Simulation summary

PET-OMat-S (machine-learned potential) predicts that a two-dimensional structure of Ga5AlSe3S3 (remark: doubtful: the cell and its end members may not have kept one structure) has an E_mix (reference: Al2SeS and Ga2SeS sheets of the same type) of 2.664 meV per atom.
PBE predicts that a two-dimensional structure of GaAl3Se2S2 has an E_mix (reference: Al2SeS and Ga2SeS sheets of the same type) of 6.202 meV per atom.